DFT results

[r²SCAN+rVV10] C28H30N4NiO8 in P-1: electron band mass = 5.30 m_0